{"compound": "RbTlAu2I4", "space_group": "I222", "method": "DFT-r2SCAN", "remark": "doubtful", "electron band mass [m_0]": 1.09}
{"compound": "MgBi2O6", "space_group": "P-31m", "method": "DFT-PBEsol", "modulus of rigidity (Hill average) [GPa]": 46.58, "Young's modulus E in the Hill approximation [GPa]": 121.3, "single-crystal elastic constant C11 [GPa]": 212.1, "single-crystal elastic constant C12 [GPa]": 112.9, "single-crystal elastic constant C13 [GPa]": 60.23}
{"compound": "InAlB2P4", "space_group": "Pm", "method": "GAM", "computed E_gap [eV]": 0.55}
{"compound": "WNbC2", "space_group": "Pmm2", "method": "DFT (LDA)", "volume per atom [Å3/atom]": 10.7}
{"compound": "MgScIrPt", "space_group": "P4mm", "method": "PET-MAD-S 1.6 (machine-learned potential)", "frequency of the lowest Γ-point optical mode (negative values denote imaginary frequencies) [cm^-1]": 108.4}
{"compound": "InAlO3", "space_group": "R3m", "method": "PET-OMat-S (machine-learned potential)", "modulus of rigidity (Hill average) [GPa]": 86.55, "Young's modulus E in the Hill approximation [GPa]": 224.1, "single-crystal elastic constant C11 [GPa]": 285.5, "single-crystal elastic constant C12 [GPa]": 140.1, "single-crystal elastic constant C13 [GPa]": 120.8, "single-crystal elastic constant C33 [GPa]": 301.5}
{"compound": "Cs2CaI4", "space_group": "I4/mmm", "method": "DFT-PBEsol", "remark": "without LO-TO splitting", "highest optical phonon frequency at Γ [cm^-1]": 194}
{"compound": "Mn3AgAs", "space_group": "P-4m2", "method": "DFT-r2SCAN", "volume per atom [Å3/atom]": 21.0}
{"compound": "NbCo2Zn", "space_group": "Fm-3m", "system": "+2.4% biaxial strain in the (001) plane, other dimensions held", "method": "DFT (LDA)", "computed E_gap [eV]": 0.00}
{"compound": "MgRh2NiC", "space_group": "P4/mmm", "system": "-2.4% biaxial strain in the (110) plane", "method": "MACE-MPA-0 (machine-learned potential)", "strain energy E_s [meV/atom]": 12.50, "mean biaxial stress (tension positive) [GPa]": -6.785}
{"compound": "Pd3AuSn2", "space_group": "P-3m1", "method": "AM05", "computed E_gap [eV]": 0.00}
{"compound": "Sr5Mg", "space_group": "P-62m", "method": "mBEEF", "volume per atom [Å3/atom]": 50.9}